triclinic C₂₁H₁₆O₂S (P1, triclinic) was studied in r2SCAN+rVV10 shifted to the HSE06 gap, where its absorption threshold for vertical transitions at α = 1 μm⁻¹ equals 4.03 eV, its theoretical blueshift of the absorption onset from the bandgap equals 0.03 eV, its absorption threshold for vertical transitions at α = 10 μm⁻¹ equals 4.57 eV, its optical absorption coefficient for vertical transitions at a wavelength of 589 nm equals 0.00 per μm and its photovoltaic efficiency limit of a 0.5 μm film from direct optical transitions equals 0.0 %. monoclinic lutetium oxysulfate (C2/c, monoclinic) was studied in r2SCAN shifted to the HSE06 gap, where its absorption threshold for vertical transitions at α = 1 μm⁻¹ equals 7.34 eV, its theoretical blueshift of the absorption onset from the bandgap equals 0.07 eV, its absorption threshold for vertical transitions at α = 10 μm⁻¹ equals 7.54 eV, its optical absorption coefficient for vertical transitions at a wavelength of 589 nm equals 0.00 per μm and its photovoltaic efficiency limit of a 0.5 μm film from direct optical transitions equals 0.0 %. Within r2SCAN shifted to the HSE06 gap, tetragonal Be₂SeS (P4̄m2, tetragonal) is found to have an absorption threshold for vertical transitions at α = 1 μm⁻¹ of 5.66 eV, a theoretical blueshift of the absorption onset from the bandgap of 2.25 eV, an absorption threshold for vertical transitions at α = 10 μm⁻¹ of 6.14 eV, an optical absorption coefficient for vertical transitions at a wavelength of 589 nm of 0.00 per μm and a photovoltaic efficiency limit of a 0.5 μm film from direct optical transitions of 0.0 %. Within r2SCAN shifted to the HSE06 gap, alpha-sodium closo-dodecaborate is found to have an absorption threshold for vertical transitions at α = 1 μm⁻¹ of 7.42 eV, a theoretical blueshift of the absorption onset from the bandgap of 0.66 eV, an absorption threshold for vertical transitions at α = 10 μm⁻¹ of 7.68 eV, an optical absorption coefficient for vertical transitions at a wavelength of 589 nm of 0.00 per μm and a photovoltaic efficiency limit of a 0.5 μm film from direct optical transitions of 0.0 %. Within r2SCAN+rVV10 shifted to the HSE06 gap, orthorhombic Al₂Ba₅S₈ (Cmce, orthorhombic) is found to have an absorption threshold for vertical transitions at α = 1 μm⁻¹ of 4.02 eV, a theoretical blueshift of the absorption onset from the bandgap of 0.37 eV, an absorption threshold for vertical transitions at α = 10 μm⁻¹ of 4.70 eV, an optical absorption coefficient for vertical transitions at a wavelength of 589 nm of 0.00 per μm and a photovoltaic efficiency limit of a 0.5 μm film from direct optical transitions of 0.1 %. Within r2SCAN shifted to the HSE06 gap, CdTiO3 (Pnma) is found to have an absorption threshold for vertical transitions at α = 1 μm⁻¹ of 3.94 eV, a theoretical blueshift of the absorption onset from the bandgap of 0.21 eV, an absorption threshold for vertical transitions at α = 10 μm⁻¹ of 4.08 eV, an optical absorption coefficient for vertical transitions at a wavelength of 589 nm of 0.00 per μm and a photovoltaic efficiency limit of a 0.5 μm film from direct optical transitions of 0.1 %. Within r2SCAN shifted to the HSE06 gap, monoclinic Y₂BaSi₃O₁₀ (P2₁/m, monoclinic) is found to have an absorption threshold for vertical transitions at α = 1 μm⁻¹ of 7.19 eV, a theoretical blueshift of the absorption onset from the bandgap of 0.52 eV, an absorption threshold for vertical transitions at α = 10 μm⁻¹ of 7.84 eV, an optical absorption coefficient for vertical transitions at a wavelength of 589 nm of 0.00 per μm and a photovoltaic efficiency limit of a 0.5 μm film from direct optical transitions of 0.0 %. orthorhombic H₆Si₂O (P2₁2₁2₁, orthorhombic) was studied in r2SCAN+rVV10 shifted to the HSE06 gap, where its absorption threshold for vertical transitions at α = 1 μm⁻¹ equals 6.80 eV, its theoretical blueshift of the absorption onset from the bandgap equals 0.17 eV, its absorption threshold for vertical transitions at α = 10 μm⁻¹ equals 7.46 eV, its optical absorption coefficient for vertical transitions at a wavelength of 589 nm equals 0.00 per μm and its photovoltaic efficiency limit of a 0.5 μm film from direct optical transitions equals 0.0 %. Within r2SCAN+rVV10 shifted to the HSE06 gap, C2H6O6P2Pu (P21/c) is found to have an absorption threshold for vertical transitions at α = 1 μm⁻¹ of 3.28 eV, a theoretical blueshift of the absorption onset from the bandgap of 0.07 eV, an absorption threshold for vertical transitions at α = 10 μm⁻¹ of 5.37 eV, an optical absorption coefficient for vertical transitions at a wavelength of 589 nm of 0.00 per μm and a photovoltaic efficiency limit of a 0.5 μm film from direct optical transitions of 2.0 %. Within r2SCAN shifted to the HSE06 gap, orthorhombic PaBa₂KO₅ (Immm, orthorhombic) is found to have an absorption threshold for vertical transitions at α = 1 μm⁻¹ of 5.07 eV, a theoretical blueshift of the absorption onset from the bandgap of 0.73 eV, an absorption threshold for vertical transitions at α = 10 μm⁻¹ of 5.75 eV, an optical absorption coefficient for vertical transitions at a wavelength of 589 nm of 0.00 per μm and a photovoltaic efficiency limit of a 0.5 μm film from direct optical transitions of 0.0 %. rhombohedral LaSbO₃ (R3m, rhombohedral) was studied in r2SCAN shifted to the HSE06 gap, where its absorption threshold for vertical transitions at α = 1 μm⁻¹ equals 4.98 eV, its theoretical blueshift of the absorption onset from the bandgap equals 0.21 eV, its absorption threshold for vertical transitions at α = 10 μm⁻¹ equals 5.12 eV, its optical absorption coefficient for vertical transitions at a wavelength of 589 nm equals 0.00 per μm and its photovoltaic efficiency limit of a 0.5 μm film from direct optical transitions equals 0.0 %. Within r2SCAN+rVV10 shifted to the HSE06 gap, monoclinic Ba₃NI₃ (C2/m, monoclinic) is found to have an absorption threshold for vertical transitions at α = 1 μm⁻¹ of 3.12 eV, a theoretical blueshift of the absorption onset from the bandgap of 0.38 eV, an absorption threshold for vertical transitions at α = 10 μm⁻¹ of 3.60 eV, an optical absorption coefficient for vertical transitions at a wavelength of 589 nm of 0.00 per μm and a photovoltaic efficiency limit of a 0.5 μm film from direct optical transitions of 3.5 %. Within r2SCAN+rVV10 shifted to the HSE06 gap, orthorhombic GdRb₅O₄ (Pmmn, orthorhombic) is found to have an absorption threshold for vertical transitions at α = 1 μm⁻¹ of 3.99 eV, a theoretical blueshift of the absorption onset from the bandgap of 0.95 eV, an absorption threshold for vertical transitions at α = 10 μm⁻¹ of 4.59 eV, an optical absorption coefficient for vertical transitions at a wavelength of 589 nm of 0.00 per μm and a photovoltaic efficiency limit of a 0.5 μm film from direct optical transitions of 0.4 %. reppiaite (Mn₅V₂O₁₂H₄) was studied in r2SCAN+U shifted to the HSE06 gap, where its absorption threshold for vertical transitions at α = 1 μm⁻¹ equals 2.97 eV, its theoretical blueshift of the absorption onset from the bandgap equals 0.01 eV, its absorption threshold for vertical transitions at α = 10 μm⁻¹ equals 3.28 eV, its optical absorption coefficient for vertical transitions at a wavelength of 589 nm equals 0.00 per μm and its photovoltaic efficiency limit of a 0.5 μm film from direct optical transitions equals 4.9 %. monoclinic BiHoK₂S₄ (P2/m, monoclinic) was studied in r2SCAN+rVV10 shifted to the HSE06 gap (remark: 4f levels left out), where its absorption threshold for vertical transitions at α = 1 μm⁻¹ equals 3.14 eV, its theoretical blueshift of the absorption onset from the bandgap equals 0.30 eV, its absorption threshold for vertical transitions at α = 10 μm⁻¹ equals 3.72 eV, its optical absorption coefficient for vertical transitions at a wavelength of 589 nm equals 0.00 per μm and its photovoltaic efficiency limit of a 0.5 μm film from direct optical transitions equals 3.1 %. Within r2SCAN+rVV10 shifted to the HSE06 gap, monoclinic C₇H₅BF₂O₃ (P2₁/c, monoclinic) is found to have an absorption threshold for vertical transitions at α = 1 μm⁻¹ of 3.55 eV, a theoretical blueshift of the absorption onset from the bandgap of 0.15 eV, an absorption threshold for vertical transitions at α = 10 μm⁻¹ of 3.61 eV, an optical absorption coefficient for vertical transitions at a wavelength of 589 nm of 0.00 per μm and a photovoltaic efficiency limit of a 0.5 μm film from direct optical transitions of 1.0 %. K2TlGaO4 (I-4) was studied in r2SCAN shifted to the HSE06 gap, where its absorption threshold for vertical transitions at α = 1 μm⁻¹ equals 2.83 eV, its theoretical blueshift of the absorption onset from the bandgap equals 0.03 eV, its absorption threshold for vertical transitions at α = 10 μm⁻¹ equals 3.45 eV, its optical absorption coefficient for vertical transitions at a wavelength of 589 nm equals 0.00 per μm and its photovoltaic efficiency limit of a 0.5 μm film from direct optical transitions equals 6.4 %. Within r2SCAN+rVV10 shifted to the HSE06 gap, triclinic C₁₄H₁₂ClNO₃ (P1̄, triclinic) is found to have an absorption threshold for vertical transitions at α = 1 μm⁻¹ of 3.71 eV, a theoretical blueshift of the absorption onset from the bandgap of 0.02 eV, an absorption threshold for vertical transitions at α = 10 μm⁻¹ of 3.71 eV, an optical absorption coefficient for vertical transitions at a wavelength of 589 nm of 0.00 per μm and a photovoltaic efficiency limit of a 0.5 μm film from direct optical transitions of 0.5 %. Within r2SCAN shifted to the HSE06 gap, monoclinic PbHF₃ (P2₁/m, monoclinic) is found to have an absorption threshold for vertical transitions at α = 1 μm⁻¹ of 6.24 eV, a theoretical blueshift of the absorption onset from the bandgap of 0.39 eV, an absorption threshold for vertical transitions at α = 10 μm⁻¹ of 6.59 eV, an optical absorption coefficient for vertical transitions at a wavelength of 589 nm of 0.00 per μm and a photovoltaic efficiency limit of a 0.5 μm film from direct optical transitions of 0.0 %. Within r2SCAN shifted to the HSE06 gap + spin-orbit coupling, monoclinic BiAc₂K₃S₆ (C2/m, monoclinic) is found to have an absorption threshold for vertical transitions at α = 1 μm⁻¹ of 3.23 eV, a theoretical blueshift of the absorption onset from the bandgap of 0.03 eV, an absorption threshold for vertical transitions at α = 10 μm⁻¹ of 3.23 eV, an optical absorption coefficient for vertical transitions at a wavelength of 589 nm of 0.00 per μm and a photovoltaic efficiency limit of a 0.5 μm film from direct optical transitions of 2.6 %. Within r2SCAN+rVV10 shifted to the HSE06 gap, monoclinic C₄H₁₀N₈NiS₂ (C2/c, monoclinic) is found to have an absorption threshold for vertical transitions at α = 1 μm⁻¹ of 4.30 eV, a theoretical blueshift of the absorption onset from the bandgap of 0.00 eV, an absorption threshold for vertical transitions at α = 10 μm⁻¹ of 5.15 eV, an optical absorption coefficient for vertical transitions at a wavelength of 589 nm of 0.00 per μm and a photovoltaic efficiency limit of a 0.5 μm film from direct optical transitions of 0.0 %. Within r2SCAN shifted to the HSE06 gap, orthorhombic Nb₆NaO₁₅F (Amm2, orthorhombic) is found to have an absorption threshold for vertical transitions at α = 1 μm⁻¹ of 3.77 eV, a theoretical blueshift of the absorption onset from the bandgap of 0.75 eV, an absorption threshold for vertical transitions at α = 10 μm⁻¹ of 3.98 eV, an optical absorption coefficient for vertical transitions at a wavelength of 589 nm of 0.00 per μm and a photovoltaic efficiency limit of a 0.5 μm film from direct optical transitions of 0.3 %. monoclinic ScI₂Cl (C2/m, monoclinic) was studied in r2SCAN+rVV10 shifted to the HSE06 gap, where its absorption threshold for vertical transitions at α = 1 μm⁻¹ equals 3.18 eV, its theoretical blueshift of the absorption onset from the bandgap equals 0.11 eV, its absorption threshold for vertical transitions at α = 10 μm⁻¹ equals 3.49 eV, its optical absorption coefficient for vertical transitions at a wavelength of 589 nm equals 0.00 per μm and its photovoltaic efficiency limit of a 0.5 μm film from direct optical transitions equals 2.8 %. Within r2SCAN+U shifted to the HSE06 gap, trigonal PtMnTeO₆ (P3̄1c, trigonal) is found to have an absorption threshold for vertical transitions at α = 1 μm⁻¹ of 3.53 eV, a theoretical blueshift of the absorption onset from the bandgap of 0.05 eV, an absorption threshold for vertical transitions at α = 10 μm⁻¹ of 3.63 eV, an optical absorption coefficient for vertical transitions at a wavelength of 589 nm of 0.00 per μm and a photovoltaic efficiency limit of a 0.5 μm film from direct optical transitions of 1.1 %.